interstitial H at the metastable form of the coincidence interface of Al-terminated θ-CuAl2(001) with N-terminated WC-type TaN(0001), most stable site, solute coverage 1 atom per 1.08 nm², 3:15 coincidence cell, 15° rotation, TaN strained 0.1% and -3.7%
functional: r²SCAN
remark: an idealized interface, with no sites tried inside the TaN; the clean interface may be only metastable; a lower structure may exist
shortest H-Cu distance from the solute: 1.64 Å
shortest H-Al distance from the solute: 1.83 Å
Bader charge of the H solute: -0.73 e
Voronoi volume of the H solute: 12.1 Å³

bare monoclinic HfO2(001), surface Hf atom (bonded to 6 O and H; 1.0 Å below the adsorbate-free surface's top heavy atom) beside reacted SiH4 (split into SiH3 (on Hf and O) and H (on Hf)), coverage 0.95 per nm²
functional: HSE06 ΔSCF on r²SCAN+rVV10 geometries
remark: its lab check passed, but had no case like this; the surface is metastable, as it has a lower form; its calibration, in a metal, may not carry over; other products may be lower; less sure for a transition metal in a compound
core-level Hf 4f7/2 binding energy (from the vacuum level of the adsorbate-free surface, calibrated to one measured line): 21.89 eV

gaseous CF2, name: difluorocarbene
functional: binary-encounter-Bethe (BEB) theory on Hartree-Fock orbitals with an ωB97M-V threshold
remark: not checked against measurements
electron energy at the peak of the ionization cross section: 116 eV

a-InGaZnO4, 13 O atoms (those within 4 Å of the defect) at an O vacancy holding one H (charge +1; as H on metal; the missing O was bonded to 1 In, 1 Ga and 1 Zn; nearest metals Zn at 2.0 Å, Ga at 2.0 Å, In at 2.5 Å, Ga at 2.7 Å and Ga at 3.1 Å)
functional: r²SCAN
remark: not checked against measurements; a learned potential made the glass; without the cell's charged background, about 0.2 eV higher per unit of positive charge
mean initial-state O 1s binding-energy shift (relative to the same atoms without the defect): 0.08 eV

otherwise hydrogen-terminated Si(110) surface, reaction Si3H8(g) → Si3H7* + H* (dissociative adsorption) at two bonded surface atoms (bare Si and bare Si), computational cell spanning 1.25 nm^2
functional: transition-state theory on rev-vdW-DF2//r²SCAN+rVV10
remark: r2SCAN+rVV10 missed its lab check on barriers
log10 of the rate constant of crossing the barrier in s⁻¹ (from the adsorbed state, 800 °C): 10.0
log10 of the rate constant of crossing the barrier in s⁻¹ (from the adsorbed state, 1000 °C): 10.3

the aqueous cleavage of the Sc-O bond of Sc(OH)F(H2O)-OSc(OH)2(H2O) (a cluster model of Sc2O3) by H3PO4, 3 further explicit waters, etchant at 1 mol/L, a path on which the metal first binds the new group
functional: PBE0-D3(BJ)/SMD//B3LYP-D4
remark: this method missed its lab check; the change with temperature is unreliable; rough, as its top isn't a saddle; the metal has fewer neighbors than in many solids, so may react far more easily than its film; the metal may hold too few waters; ωB97M-V's barriers on metals are below measured ones; forms with a further bridge, which can be much lower, were left out
log10 of the Eyring rate per bond in s⁻¹ (80 °C, 1 mol/L of etchant): 9.4
log10 of the Eyring rate per bond in s⁻¹ (160 °C, 1 mol/L of etchant): 10.2

hydroxylated monoclinic ZrO2 (-111) facet with 4.5 μ-OH groups per nm², N atom (bonded to 2 C and Si, and to Zr of the surface) of intact adsorbed SiMe3(NMe2), 0.75 nm⁻² coverage
functional: PBEsol ΔSCF on r²SCAN+rVV10 geometries
remark: its lab check passed, but had no case like this; a bond of the surface opens
core-level N 1s binding energy (from the vacuum level of the adsorbate-free surface, calibrated to one measured line): 403.67 eV

tantalum carbide (No. 225), randomly distributed O_C substitutional defects, concentration 6% on the carbon sublattice, 2.9 per 100 sites overall
functional: GGA-PBEsol
shortest distance from O to the nearest O: 2.94 Å
shortest distance from O to the nearest C: 3.04 Å
shortest distance from O to the nearest Ta: 2.18 Å
shortest distance from C to the nearest C: 3.08 Å
shortest distance from C to the nearest Ta: 2.07 Å
shortest distance from Ta to the nearest Ta: 2.95 Å

Co(0001) with adsorbed NbCl5 and no other surface species or termination layer, intact molecule, surface coverage 1.19 nm^-2
functional: vdW-DF2
shortest bond from adsorbate Nb to surface Co: 2.51 Å

gas-phase reaction B(OMe)3 + H2S → B(OMe)2(SH) + MeOH
functional: r²SCAN-D4//PBE0-D3(BJ)
remark: not checked against measurements
reaction enthalpy at 298 K: 66.3 kJ/mol

Si0.5Ge0.5(100)-(2×1) with its dimer atoms each bearing one H, etch step Cl2(g) → Cl (on a further Ge) + Cl (on a further Si), with the surface's Ge-Si parted (the first reaction of Cl2 near the Ge-Si dimer bond of (*Si)2(*SiH)GeH), 1.22 nm² cell, Ge site starting with one 1.54 Å bond to H and 2.40, 2.41 and 2.44 Å bonds to Si
functional: RPBE//r²SCAN+rVV10
remark: r2SCAN+rVV10 missed its lab check on barriers; another bond may react more easily; one random arrangement of the alloy
activation barrier (from the adsorbed state): 0.37 eV
transition-state energy (relative to the separated reactants): 0.45 eV
reverse barrier: 2.83 eV
overall barrier (largest rise from any state to a later one): 0.45 eV

subsurface interstitial O under the Al-terminated Al3Ti(110) surface, 1.4 O atoms/nm², most stable site 2.15 to 5 Å deep
functional: rev-vdW-DF2
largest displacement of a host atom: 0.19 Å
strain energy of the host lattice: 0.40 eV

the gas-phase dissociative electron attachment e⁻ + MnS2 → MnS⁻ + S
functional: CCSD(T)//ωB97X-D3(BJ)
remark: not checked against measurements; a ground state's spin is unsure
thermochemical threshold energy at 0 K: 0.92 eV

SiH3(NMe2)/Mo(110) adsorption system with no coadsorbates, intact molecule, surface coverage 0.89 nm^-2
functional: RPA@PBEsol//r²SCAN+rVV10
remark: not checked against measurements; at best metastable, as a reacted form is lower in r2SCAN+rVV10
adsorption energy (negative if bound): -2.82 eV

aqueous conversion of [In(NH3)2(OH)(H2O)3]²⁺ (distorted octahedral, singlet) to [In(NH3)2(OH)(H2O)4]²⁺ (pentagonal bipyramidal, singlet), reaction balanced with liquid water
functional: LC-ωPBE-D3(BJ)/SMD//B3LYP-D4 with no outer waters
remark: not checked against measurements
standard Gibbs energy change at 25 °C: 28.5 kJ/mol

Xe–Pb pair (neutral atoms, isolated), lowest electronic state found, interaction energy divided by the bare nuclear Coulomb repulsion
functional: scalar-relativistic r²SCAN
remark: not checked against measurements; lacks spin-orbit coupling, which matters here
screening function (1.2 Å apart): 0.00320
screening function (1.3 Å apart): 0.00236
screening function (1.4 Å apart): 0.00175
screening function (1.5 Å apart): 0.00132
screening function (1.6 Å apart): 0.000993
screening function (1.8 Å apart): 0.000563

reaction chd* → cyclo[CH2CHCHCHCHCH]* + H* on Si-terminated C49-TiSi2(021) (axes a < c < b), chd: 1,3-cyclohexadiene
functional: harmonic transition-state theory on rev-vdW-DF2
remark: this method missed its lab check on barriers; the surface itself rearranges
log10 of the backward rate constant in s⁻¹ (300 °C, per site at unit coverages): 4.8

wurtzite Al0.75Sc0.25N with substitutional Mg on 12.5% of cations, charge-compensated by N vacancies on 4.17% of the N sublattice, stress-free, single Al30Sc12Mg6N46 special quasirandom structure, collective polarization reversal through the hexagonal-BN-like intermediate
functional: r²SCAN
remark: the same calculation in r2SCAN+rVV10 missed its lab check; real films switch at far lower fields
intrinsic coercive field from the path's steepest slope (forward): 13.9 MV/cm
intrinsic coercive field from the path's steepest slope (backward): 6.4 MV/cm

amorphous In-Ga-Zn oxide (In:Ga:Zn = 4:2:3), O atom (bonded to 3 In and 1 Zn; 3.55 Å from the defect) at an O vacancy holding two H (charge +2; as one H on metal and a hydroxyl; the missing O was bonded to 2 In and 2 Ga; nearest metals Ga at 1.8 Å, Ga at 2.2 Å, In at 2.4 Å, In at 2.5 Å and Zn at 3.5 Å)
functional: LAK on r²SCAN geometries
remark: such values missed their lab check; a learned potential made the glass
quadrupole coupling C_Q of ¹⁷O: -1.52 MHz

amorphous SiO2 with 4.1 OH per nm², band of the skeletal bend at N bonded to two C and Si (mixed with the skeletal bend at Si bonded to two C, N and O; one mode per cell) at the reacting site after the step O-H* + SiMe3(NMe2) → O-SiMe2(NMe2)* + CH4, 1.5 nm² cell
functional: r²SCAN+rVV10
remark: not checked against measurements; one small patch, and a learned potential made the glass; noisy force constants; the product may have lower forms; less sure, as it couples to atoms that were held
infrared intensity (per cell, field normal to the surface): 7.4 km/mol

hydroxyl-covered α-Al2O3(0001) surface bearing 15.3 bridging OH groups nm⁻², reaction O-H* + O-BCl2* → (O)2BCl* + HCl (later ligand exchange; following O-H* + BCl3 → O-BCl2* + HCl; the grafted B is bonded to one O of the surface), 1.37 nm² simulation cell
functional: transition-state theory on rev-vdW-DF2//r²SCAN+rVV10
remark: r2SCAN+rVV10 missed its lab check on barriers
log10 of the rate constant of crossing the barrier in s⁻¹ (100 °C): 6.9
log10 of the rate constant of crossing the barrier in s⁻¹ (200 °C): 8.1
log10 of the rate constant of crossing the barrier in s⁻¹ (300 °C): 8.8
log10 of the rate constant of crossing the barrier in s⁻¹ (400 °C): 9.4

zinc-blende InAs (F-43m), Zn on In's site, charge -1, no free-carrier scattering, 1e20 defects/cm³
functional: PBEsol (partly with r²SCAN force constants) + T-matrix and Boltzmann transport
remark: the same calculation in r2SCAN missed its lab check on dopants that give free carriers; the defect's scattering is probably a little low; the change in the bonds probably reaches beyond the atoms calculated; the host's gap nearly or wholly closes in this functional
reduction of the lattice thermal conductivity at 300 K: 16 %
added thermal resistivity at 300 K: 9.2 m K/kW

reaction Ru(EtCp)(dmpd)* → Ru(cyclo[C(CHCH3)CHCHCHCH])(dmpd)* + H* on Ru(10-11), dmpd: 2,4-dimethylpentadienyl
functional: harmonic transition-state theory on optB88-vdW//rev-vdW-DF2
remark: the same calculation in rev-vdW-DF2 missed its lab check on barriers
log10 of the forward rate constant in s⁻¹ (200 °C): 8.8
log10 of the forward rate constant in s⁻¹ (300 °C): 9.5
log10 of the forward rate constant in s⁻¹ (400 °C): 10.0
log10 of the reaction probability per collision from the gas (300 °C): 0.0

SiICH3* dissociation to CH3* + SiI* on Si-terminated MoSi2(112) (tetragonal phase)
functional: harmonic transition-state theory on r²SCAN+rVV10//rev-vdW-DF2
remark: the same calculation in rev-vdW-DF2 missed its lab check on barriers; the surface itself rearranges
log10 of the forward rate constant in s⁻¹ (200 °C): -0.1
log10 of the forward rate constant in s⁻¹ (300 °C): 2.2
log10 of the forward rate constant in s⁻¹ (400 °C): 3.8
log10 of the backward rate constant in s⁻¹ (300 °C, per site at unit coverages): 0.1